DFT results

Lu4ScGaAl2O12 in R3, -1.2% uniaxial strain along [1-100] | PBEsol | mean atomic volume: 11.4 Å3/atom
WAlN2 in Imm2, at the lattice parameters of VWN2 | LAK | electronic density of states near the Fermi level (within about 0.2 eV): 0.279 states/eV per atom | mean magnitude of the group velocity on the Fermi surface: 4.204 10⁵ m/s
RuCoAl2 in I4mm | PBEsol | mass density: 7.228 g/cm3 | mean nearest-neighbor separation: 2.493 angstrom | lattice constant a: 5.815 angstrom | lattice parameter c: 11.63 angstrom
ordered Hf0.25Zr0.75N in Cmmm, +1.6% (010) biaxial strain | PBE | theoretical band gap Eg: 0.00 eV